Computed values

gaseous Mg(NEtMe)(OH)⁺ (doublet, cation of: (ethylmethylamido)(hydroxo)magnesium) was studied in ωB97X-D3(BJ), where its Hirshfeld charge of the magnesium atom equals 0.80 e, its Hirshfeld group charge of the methylethylamido (NMeEt) ligand equals 0.55 e, its Hirshfeld charge on the OH ligand equals -0.35 e, its Hirshfeld ρ_s(Mg) equals 0.03, its NEtMe spin population (Hirshfeld) equals 0.97 and its unpaired spin population on the hydroxyl ligand from Hirshfeld analysis equals 0.00. gaseous MgCl(SH) (name: chloro(sulfanyl)magnesium) was studied in ωB97X-D3(BJ), where its Hirshfeld charge of the magnesium atom equals 0.66 e, its Hirshfeld charge of the chlorine atom equals -0.36 e and its Hirshfeld charge on the SH ligand equals -0.29 e.